Tl2GeTe5 [P4/mbm]; r2SCAN+rVV10; net magnetic moment μ: 0.0 μ_B/atom